Within DFT (PBEsol), tetragonal Pt7ZrCa2P3 [I-4m2, No. 119] is found to have a near-Fermi-level density of states (DOS, window half-width ≈ 0.4 eV) of 0.348 states/eV per atom.
Within PBE0, orthorhombic fluorine (F) [Fmmm, No. 69] (pressurized to 2 GPa) is found to have a theoretical minimum direct band gap of 6.413 eV.
Within PET-MAD-S 1.6 (machine-learned potential), orthorhombic Nb2C3 [Cmcm, No. 63] is found to have a volume per atom of 10.1 Å^3/atom.
orthorhombic PdPt3Fe4 [Pmmm, No. 47] was studied in DFT (PBEsol), where its total magnetic moment per atom equals 1.62 μB/atom.